DFT results

compound, system, theory, remark, result
Ga2O3 with an amorphous structure, "Ga atom (bonded to 4 O; 3.40 Å from the defect) at an O vacancy holding one H (charge +1; as H on metal; the missing O was bonded to 3 Ga; nearest metals Ga at 1.9 Å, Ga at 2.2 Å, Ga at 2.3 Å, Ga at 3.3 Å and Ga at 3.7 Å)", r²SCAN, such values missed their lab check; a learned potential made the glass, quadrupole coupling C_Q of ⁷¹Ga 11.5 MHz; field-gradient asymmetry η 0.34
amorphous InGaZnO4 of low density (5.53 g/cm³), "Ga atom (bonded to 4 O at 1.81 to 1.87 Å), defect-free, quenched sample 4", HSE06 on r2SCAN geometries, such values missed their lab check; a learned potential made the glass, quadrupole coupling C_Q of ⁷¹Ga 19.9 MHz
a-In–Ga–Zn–O with cation ratio In:Ga:Zn = 2:2:1, "Ga atom (bonded to 4 O at 1.84 to 1.89 Å) (the higher in coupling of 2 such), pristine, quenched model 4", r2SCAN with semicore states, such values missed their lab check; a learned potential made the glass, quadrupole coupling C_Q of ⁷¹Ga 13.1 MHz
a-In–Ga–Zn–O with cation ratio In:Ga:Zn = 2:3:1, "Ga atom (bonded to 4 O at 1.82 to 1.91 Å), pristine, quenched model 2", HSE06 on r2SCAN geometries, such values missed their lab check; a learned potential made the glass, quadrupole coupling C_Q of ⁷¹Ga -19.3 MHz
amorphous In-Ga-Zn oxide (In:Ga:Zn = 1:1:2), "Ga atom (bonded to 4 O; 2.98 Å from the defect) at an O vacancy holding two H (charge 0; as two H on metals; the missing O was bonded to 1 In and 3 Zn; nearest metals Zn at 1.8 Å, In at 2.1 Å, Zn at 2.1 Å, Zn at 2.6 Å and Zn at 3.5 Å)", LAK on r2SCAN geometries, such values missed their lab check; a learned potential made the glass, quadrupole coupling C_Q of ⁷¹Ga 33.6 MHz
a-In–Ga–Zn–O with cation ratio In:Ga:Zn = 1:2:1, "Ga atom (bonded to 4 O; 3.73 Å from the defect) at an O vacancy holding one H (charge +1; as H on metal; the missing O was bonded to 3 In and 1 Ga; nearest metals In at 1.9 Å, In at 2.5 Å, In at 2.6 Å, Ga at 2.7 Å and Zn at 3.0 Å)", LAK on r2SCAN geometries, such values missed their lab check; a learned potential made the glass; includes a lasting rearrangement of the glass, quadrupole coupling C_Q of ⁷¹Ga 20.3 MHz
a-In–Ga–Zn–O with cation ratio In:Ga:Zn = 1:3:2, "Ga atom (bonded to 4 O; 3.75 Å from the defect) at interstitial H (charge -1; as a hydroxyl; nearest metals Zn at 2.4 Å, In at 2.7 Å, In at 2.8 Å, Ga at 2.8 Å and Ga at 3.0 Å)", LAK on r2SCAN geometries, "such values missed their lab check; a learned potential made the glass; it may ionize in a larger cell; metals trap two of the electrons, and in HSE06 such forms are almost never as stable as charge +1", quadrupole coupling C_Q of ⁷¹Ga 20.3 MHz
a-In–Ga–Zn–O with cation ratio In:Ga:Zn = 3:2:1, "Ga atom (bonded to 5 O; to 6 O without the defect; 2.37 Å from the defect) at an O vacancy (charge 0; the missing O was bonded to 2 In and 2 Ga; nearest metals In at 1.9 Å, Ga at 2.2 Å, In at 2.3 Å, Ga at 2.4 Å and In at 2.9 Å)", HSE06 on r2SCAN geometries, such values missed their lab check; a learned potential made the glass, quadrupole coupling C_Q of ⁷¹Ga -7.6 MHz